crystal; symmetry; system; functional; computed band gap [eV]
(010) Cd₄HgSeTe₄ surface; Imm2; slab thickness = 11.4 Å; optB88-vdW; 0.80